DFT results

[r2SCAN+rVV10] ordered Mg0.5Hg0.5Se in Pmn21: E_nonpolar − E_polar = 96.7 meV per atom
[r2SCAN+rVV10] SrTeSe2 in Pm: E_nonpolar − E_polar = 106 meV per atom
[r2SCAN+rVV10] GeS in P3m1: E_nonpolar − E_polar = 242 meV per atom
[DFT (r2SCAN)] La2HfVN5 in Cmc21: E_nonpolar − E_polar = 245 meV per atom
[DFT (r2SCAN)] Cd(BH4)2 in P42nm: E_nonpolar − E_polar = 488 meV per atom
[r2SCAN+rVV10] W3Te4Se2 in P3m1: E_nonpolar − E_polar = 70.1 meV per atom